Computed values

wurtzite GaN containing 33.3 at.% ytterbium relative to total cations (0 GPa, one Ga<sub>32</sub>Yb<sub>16</sub>N<sub>48</sub> quasirandom supercell, spatially uniform +P to −P switching through P6_3/mmc) was studied in r2SCAN+rVV10, where its mean travel of the anions relative to the cations equals 1.171 Å and its effective charge of an anion over its travel equals -3.02 e.
Within r2SCAN+rVV10, vacancy-compensated Mg-doped Pca2₁ HfO<sub>2</sub>, Mg on 3.12% of cation sites and vacancies on 1.56% of O sites (σ = 0, one Hf<sub>31</sub>MgO<sub>63</sub> SQS supercell, coherent polarization reversal with polar/spacer layer exchange) is found to have a mean travel of the anions relative to the cations of 0.550 Å and an effective charge of an anion over its travel of -1.95 e.
Within r2SCAN+rVV10, polar orthorhombic (Pca21) HfO2 with La on 6.25% of the cation sites and Mo on 3.12% of the cation sites (stress-free, one quasi-random Hf29La2MoO64 cell, uniform polarization reversal through the tetragonal structure) is found to have a mean travel of the anions relative to the cations of 0.558 Å and an effective charge of an anion over its travel of -1.95 e.
polar orthorhombic (Pca21) Hf0.5Zr0.5O2 with Ce on 6.25% of the cation sites ((001) film at +2% biaxial strain, one quasi-random Hf15Zr15Ce2O64 cell, uniform polarization reversal with the polar and spacer layers swapping roles) was studied in r2SCAN+rVV10, where its mean travel of the anions relative to the cations equals 0.512 Å and its effective charge of an anion over its travel equals -1.86 e.